{"formula": "monoclinic Ir₈Ni₃(001) surface", "sg": "C2/m", "case": "d_slab = 9.3 Å", "xc": "optB88-vdW", "remark": "doubtful: it includes the strain energy of another functional's geometry", "surface formation energy [J m⁻²]": 3.65}